DFT results

AuScS$_{2}$ (R-3m) by Boltzmann equation in r²SCAN => fractional contribution of intermode tunnelling to κ$_{ph}$ at T = 300 K from the phonon Boltzmann equation in r2SCAN 1.34 %, ratio of κ$_{L}$ in the most conductive direction to that in the least conductive at 300 K (Boltzmann transport, r²SCAN) 1.39, lattice thermal conductivity along the least conductive direction at 300 K (BTE, r2SCAN) 6.87 W m⁻¹ K⁻¹, average phonon broadening relative to mode frequency at 300 K from the BTE with the r2SCAN functional 1.79 %, average lattice thermal conductivity at 300 K from the Boltzmann transport equation with r2SCAN 7.77 W m⁻¹ K⁻¹